Calculated properties

formula	space group	system	method	remark	result
gas-phase ion-pair formation e⁻ + TaEtCl3 → TaCl3⁻ + C2H5⁺ + e⁻	-	-	CCSD(T)//ωB97X-D3(BJ)	not checked against measurements; a ground state's spin is unsure	thermochemical threshold energy at 0 K 9.44 eV
α-cristobalite SiO2(101) with 4.9 single silanols per nm²	-	reaction O-H* + Ni(dmamp)2 → O-Ni(dmamp)* + Hdmamp (first ligand exchange; dmamp = 1-dimethylamino-2-methyl-2-propoxo), 1.63 nm² cell	r2SCAN+rVV10	-	Bader charge of the reacting H atom at the transition state 0.62 e; Bader charge of the reacting Ni atom at the transition state 1.22 e; Bader charge of the reacting N atom at the transition state -1.04 e
rhodium silicide	Pnma	He at an interstitial site, most stable site, He next to 4 Si and 5 Rh, He taken from He gas	r²SCAN	not checked against measurements	solution energy (without zero-point energy) 3.79 eV; solution energy (with zero-point energy) 3.92 eV
alpha-Al2O3	R-3c	interstitial Ni, net spin 1 μB at charge -1 and 0 μB at charge -2	r²SCAN	one charge is never the lowest (negative U)	mass-weighted displacement ΔQ between the charge states (-1/-2) 4.43 amu^½ Å; largest displacement of an atom between the charge states (-1/-2) 0.67 Å
Cd-doped wurtzite ZnO with Cd on 8.33% of cation sites	-	(0001) film at +2% biaxial strain, one quasi-random Zn44Cd4O48 cell, single domain	LDA	the same calculation in r2SCAN+rVV10 missed its lab check	piezoelectric constant d33,f of a clamped film (along its normal) 8.98 pm/V
polar Pca2₁ phase of HfO2 with 9.38 cat.% La and 9.38 cat.% V	-	stress-free, one quasi-random Hf26La3V3O64 cell, uniform polarization reversal with the polar and spacer layers swapping roles	r2SCAN+rVV10	not checked against measurements; the polar phase is strongly distorted	switching barrier 42.5 meV per formula unit; energy of the reversed state relative to the start, with the dopants left in place 11.6 meV per formula unit; spontaneous polarization (half the charge switched along c) 40.5 μC/cm²
zinc(II) oxide	P6_3mc	wurtzite structure, under a constant hydrostatic tension of 2 GPa, in tension along [0001], other stresses relaxed, stress and strain counted from the hydrostatic state	r²SCAN	-	stiffness of the softest long-wavelength acoustic wave (at 15% tensile strain) 21.3 GPa
Ir(111) (clean)	-	band of the rock of CH3 bonded to C (mixed with the twist of CH2 bonded to C and Ir; twist of CH2 bonded to C and Zn; the highest in wavenumber of 3 such; 2 modes per cell) at the reacting site after the step ZnEt2 → ZnEt* + Et*, 1.0 nm² cell	r2SCAN+rVV10	noisy force constants; the product may have lower forms	share of the named motion in the band 45 %
phosphorus occupying an indium lattice site near the interface of Al2O3 on In-terminated InP(001)	-	0.9 Å into the InP from interface 1, the upper cation-terminated (001) face of InP against Al2O3, at a site bonded to 2 O + 2 P, Fermi level at the VBM of InP, against black P and tetragonal In	HISS	one site in one model; includes a wider rearrangement of the stack; a hybrid's energy for a metal is a doubtful reference; not checked against measurements	formation energy (charge 0) 0.85 eV; formation energy (charge -2) 4.88 eV
HfSiO4	I41/amd	F on O's site next to Ti on Hf's site, charge 0, spin 1/2, about Cs symmetry, nucleus: O with 1 Si at 1.63 Å, 1 Ti at 2.20 Å and 1 Hf at 2.21 Å, 2.2 Å from the atom with the most spin	DD-PBE0 on HSE06 geometries	-	isotropic ¹⁷O hyperfine coupling a 4.15 MHz; axial ¹⁷O hyperfine coupling b (A∥ = a + 2b) -0.85 MHz; quadrupole coupling eQVzz/h of ¹⁷O 3.25 MHz; net spin on the atom (in its Voronoi cell) 0.011 electrons
amorphous InGaZnO4 of low density (4.75 g/cm³)	-	O atom (neighbours Ga at 1.81 Å (which has 4 O), Zn at 1.90 Å (4 O), Zn at 1.92 Å (4 O)), defect-free, quenched sample 5, 1 eV broadening, energy scale calibrated to ZnO's measured peak	r2SCAN with a full core hole	not checked against measurements; a learned potential made the glass	peak cross-section of the O K-edge absorption (1st of 2 peaks) 1.41 Mb; peak cross-section of the O K-edge absorption (2nd of 2 peaks) 0.48 Mb
cubic ZnS (F-43m) doped with Cl on 3.12% of the S sites (8.0×10²⁰ cm⁻³)	-	periodic array of neutral dopants, at the undoped r2SCAN lattice, no spin-orbit coupling	LAK on r2SCAN geometries	the same calculation in HSE06 missed its lab check; the sampled k-points may miss some valleys	rise of the absorption edge (undoped host with as many electrons in jellium) 1.039 eV; optical effective mass (undoped host with as many electrons in jellium) 0.462 m_e; unscreened plasma energy (undoped host with as many electrons in jellium) 1.54 eV
CH3N(CH3)CH2CH2NCH2 surface species on a NiAl(100) slab with aluminum termination	-	-	RPBE//rev-vdW-DF2	the same calculation in rev-vdW-DF2 missed its lab check	adsorption energy (negative if bound) -1.82 eV; formation energy (against CH4(g), NH3(g) and H2(g)) 5.39 eV
the reaction Al(CH3)2Cl* → Al(CH3)2* + Cl* on Al-terminated γ-TiAl(110) precovered with 4.4 N(CH3)2 per nm²	-	1.37 nm² cell	RPBE//rev-vdW-DF2	the saddle has no imaginary mode on a rigid slab; the layer rearranges into a higher form than its reference, and a lower one may exist	energy of the transition state relative to the gas-phase reactant 2.04 eV
bixbyite yttria	-	Ca dopant on an Y site adjacent to H at an interstitial site, charge 0, on the Y site with 6 O at 2.28 Å, atom: O with 1 H at 0.99 Å, 3 Y at 2.34 to 2.62 Å, 1 Ca at 2.45 Å and 1 O at 2.80 Å, 1.0 Å from the defect	HSE06 ΔSCF on r2SCAN geometries	such values missed their lab check	core-level O 1s binding-energy shift (relative to the perfect crystal) 2.50 eV
hydrogen atom adsorbed on Al/Ir-terminated IrAl (110) at a N(CH3)2 precoverage of 2.9 per nm²	-	1.02 nm² cell	r2SCAN+rVV10//rev-vdW-DF2	the same calculation in rev-vdW-DF2 missed its lab check on clean surfaces	formation energy (against H2(g)) -0.88 eV; change in adsorption energy from the clean surface (positive if weaker) -0.14 eV
gaseous InMe2(tBu)	-	name: (tert-butyl)dimethylindium	CCSD(T)//ωB97X-D3(BJ)	not checked against measurements	vertical ionization energy 8.07 eV; adiabatic ionization energy 7.15 eV; adiabatic electron affinity 0.47 eV; anion vertical detachment energy 1.13 eV
bixbyite In2O3	Ia-3	Co on In's site, on the In site with 6 O neighbours at a mean 2.18 Å, net spin 4 μB at charge 0 and 3 μB at charge -1	HISS	-	mass-weighted displacement ΔQ between the charge states (0/-1) 1.67 amu^½ Å; largest displacement of an atom between the charge states (0/-1) 0.18 Å
monoclinic hafnia	-	Mg dopant on a Hf site adjacent to an Y dopant on a Hf site, charge 0, spin 1/2, about C1 symmetry, nucleus: O with 3 Hf at 2.06 to 2.12 Å, 2.56 Å from the atom with the most spin	HSE06	-	net p spin on the atom (in its PAW sphere) 0.041 electrons
the product complex of the gas-phase protolysis Rh(CH2CHCH2)3 + CH3SH → Rh(CH2CHCH2)2(CH3S) + CH3CHCH2	-	singlet	ωB97X-D3(BJ)	-	entropy at 298 K and 1 bar relative to the separated reactants -176.5 J/(mol K); total Hirshfeld charge on the first reactant's atoms 0.23 e
gaseous Si2Me6	-	name: hexamethyldisilane	G0W0@ωB97X-D3(BJ)//ωB97X-D3(BJ)	not checked against measurements	binding energy of occupied level 9 (counted from the highest, with levels of like energy grouped) 21.9 eV; binding energy of occupied level 10 (counted from the highest, with levels of like energy grouped) 22.8 eV
wurtzite Ga0.67Sc0.33N(0001) film sandwiched between Al-terminated IrAl(001) electrodes under short-circuit conditions	-	8 cation planes thick, ordered alloy with zigzag chains of the rarer cation, CsCl-type IrAl strained to fit the film, abrupt single-domain model, at the interface that the polarization points away from	r2SCAN+rVV10	not checked against measurements	distance from the film's outermost cations to the electrode's first plane 2.53 Å; buckling of the electrode's first plane 0.38 Å; Bader charge of the nearer half of the electrode 6.99 e/nm²; mean Bader charge of the film's outermost N -1.88 e; greatest height of the film's N beyond its outermost cations 0.75 Å
monoclinic zirconium dioxide	-	C dopant on an O site adjacent to a Ti dopant on a Zr site, charge -1, spin 1/2, on the O site with 4 Zr at a mean 2.21 Å, about C1 symmetry, nucleus: Zr with 6 O at 2.04 to 2.32 Å and 1 C at 2.26 Å, 2.26 Å from the atom with the most spin	DD-PBE0 on HSE06 geometries	hardly checked against measurements for such a metal; this charge is never the stable one; the isotropic part lacks core polarization	axial ⁹¹Zr hyperfine coupling b (A∥ = a + 2b) -5.38 MHz
α-AlF3(11-20)	-	ligand transfer F* + AlCl(CH3)2 → CH3* + AlFCl(CH3), which hands CH3 to a top Al atom (originally bonded to 5 F), 1.39 nm² cell	RPBE//r2SCAN+rVV10	not checked against measurements	adsorption energy before reaction (negative if bound) -0.94 eV; reaction energy (from the separated reactants to the separated products) -0.05 eV; reaction energy (from the separated reactants to the adsorbed products, before desorption) -1.02 eV; desorption energy of the gaseous product 0.97 eV
Ge(100)-(2×1), with one H on each dimer atom	-	ordered monolayer of the alkene C13H26O (Ge-H* + R-CH=CH2 → Ge-CH2CH2R*, R = 11-hydroxyundecyl), 3.13 molecules per nm², 1 per cell	rev-vdW-DF2	not checked against measurements	reaction energy per molecule (from the uncoated surface and the gas, negative if favourable) -2.32 eV; reaction energy per area (from the uncoated surface and the gas, negative if favourable) -7.2 eV/nm²
lone rhenium adatom on the graphene surface	-	-	GGA-PBEsol	the same calculation in r2SCAN+rVV10 missed its lab check on metal adatoms; functionals disagree on its spin	adsorption energy from the free atom (negative if bound) -0.761 eV
amorphous In-Ga-Zn-O (In:Ga:Zn = 2:1:3)	-	O atom (bonded to 3 In and 1 Ga; to 3 In without the defect; 3.11 Å from the defect) at interstitial H (charge -1; as a hydroxyl; nearest metals Zn at 2.5 Å, In at 2.5 Å, Zn at 2.5 Å, Zn at 2.6 Å and In at 2.7 Å)	LAK on r2SCAN geometries	such values missed their lab check; a learned potential made the glass; it may ionize in a larger cell; metals trap two of the electrons, and in HSE06 such forms are almost never as stable as charge +1	quadrupole coupling C_Q of ¹⁷O -2.00 MHz
AlN(0001) with adsorbed H	-	reaction H2O(g) + H* → OH* + H2(g) (exchange with a surface group; the molecule's H atom bonds to the surface group's H atom, and the rest of the molecule stays on the surface) at a surface Al atom, H on three top atoms in four, 1.00 nm² cell	RPBE//r2SCAN+rVV10	not checked against measurements; a higher saddle may lie on the way; the saddle covers only a later part of the step; the saddle covers only part of the step; the saddle may be that of another motion	reverse barrier (from the adsorbed products) 0.05 eV
amorphous In-Ga-Zn-O (In:Ga:Zn = 1:2:1)	-	O atom (bonded to 1 In, 1 Ga and 1 Zn at 1.84 to 2.08 Å), defect-free, quenched sample 7	r2SCAN with semicore states	such values missed their lab check; a learned potential made the glass	quadrupole coupling C_Q of ¹⁷O 3.85 MHz
amorphous In-Ga oxide (In:Ga = 1:2)	-	O atom (neighbours Ga at 1.78 Å (which has 3 O), Ga at 1.88 Å (5 O), Ga at 2.01 Å (5 O); 2.45 Å from the defect) at an O vacancy holding one H (charge +1; as H on metal; the missing O was bonded to 2 Ga; nearest metals Ga at 1.8 Å, Ga at 2.0 Å, Ga at 2.7 Å, In at 3.3 Å and In at 3.6 Å)	LAK ΔSCF on r2SCAN geometries	not checked against measurements; a learned potential made the glass; without the cell's charged background, about 0.2 eV higher per unit of positive charge	core-level O 1s binding-energy shift (relative to its element's mean in the defect-free film) 0.19 eV
gas-phase silylation W((CH3)3CN)2(N(CH3)2)2 + Si2H6 → W((CH3)3CN)2(N(CH3)2)(SiH3) + SiH3N(CH3)2	-	-	transition-state theory with Eckart tunneling on ωB97M-V//ωB97X-D3(BJ)	not checked against measurements	log10 of the reaction probability per collision (100 °C, high-pressure limit) -19.0; log10 of the reaction probability per collision (200 °C, high-pressure limit) -16.6; log10 of the reaction probability per collision (300 °C, high-pressure limit) -14.9; log10 of the reaction probability per collision (400 °C, high-pressure limit) -13.8
one Cl atom on free-standing monolayer 1H-WSe2 with two Se vacancies, one in each face and as close as they can be	-	where it lands	RPBE-D3(0) on r2SCAN+rVV10 geometries	-	net spin moment 1 μB